DFT results

[PBEsol on rescaled r²SCAN geometries] Cu (copper) (space group No. 225), (111) cleavage through a layer of substitutional Os on Cu sites, Γ_Os = 4.52 nm⁻² (1 per 4 primitive 2D cells), cell charge q = 0, cleaved between atomic planes spaced by 2.06 Å (remark: not checked against measurements; may be of another magnetic state): change in the rigid work of separation per Os atom (from the pure crystal's) = 0.54 eV, peak traction (in rigid separation, estimated at r2SCAN's peak opening) = 27.4 GPa, relative change in the peak traction (from the pure crystal's, estimated at r2SCAN's peak opening) = 15.7 %
[PBEsol on rescaled r²SCAN geometries] Al (aluminum) (space group No. 225), (111) cleavage through a layer of substitutional Os on Al sites, Γ_Os = 3.63 nm⁻² (1 per 4 primitive 2D cells), cell charge q = 0, cleaved between atomic planes spaced by 2.30 Å (remark: not checked against measurements): change in the rigid work of separation per Os atom (from the pure crystal's) = 0.93 eV, peak traction (in rigid separation, estimated at r2SCAN's peak opening) = 16.4 GPa, relative change in the peak traction (from the pure crystal's, estimated at r2SCAN's peak opening) = 35.1 %